Computed values

Calculations on a Tl atom occupying a Cd lattice site (Tl_Cd) (site 5 of 5) in Cd5Zn5S8Te2 (P1) (on 1 of 10 sublattice sites) with PBEsol (remark: doubtful: it relaxed to a cell whose proportions differ from the given one's by over 8%) yield a total spin magnetic moment of the cell of 0.333 μ_B and a maximum atom-resolved spin moment of 0.063 μ_B.
With PBEsol, we obtain for Pt substituting for Cu in TiCo4Cu (F-43m) (1 in 4) (remark: doubtful) a total spin magnetic moment of the cell of 17.45 μ_B.
With TM, we obtain for Mn substituting for Ge in MgGeP2 (I-42d) (1 in 8) a total spin magnetic moment of the cell of 3.004 μ_B and a maximum atom-resolved spin moment of 3.003 μ_B.
Calculations on Mg11MnB4N12 (I4/mmm) (middle pair) with MS-PBEl yield a total spin magnetic moment of the cell of 10 μ_B and a maximum atom-resolved spin moment of 4.283 μ_B.
With r2SCAN, we obtain for a Co atom occupying a Cu lattice site (Co_Cu) (9-fold site) in SrNi4Cu8 (I4/mmm) (doped with 6.25% cobalt) (remark: doubtful) a total spin magnetic moment of the cell of 2.64 μ_B.
Calculations on a Cr atom occupying an Y lattice site (Cr_Y) in fergusonite yttrium orthotantalate (C2/c) (on 1 of 4 sublattice sites) with PBEsol yield a total spin magnetic moment of the cell of 3 μ_B and a maximum atom-resolved spin moment of 2.785 μ_B.
With r2SCAN, we obtain for Cl substituting for O in Ba2LaRuO6 (R-3) (1 in 18) (remark: not the ground state) a total spin magnetic moment of the cell of 8 μ_B and a maximum atom-resolved spin moment of 1.748 μ_B.
Calculations on As substituting for Se (site 3 of 10) in a sheet of Hf2Sn2PtSe10 (5% As) with vdW-DF-C09 (remark: doubtful) yield a total spin magnetic moment of the cell of 0.903 μ_B.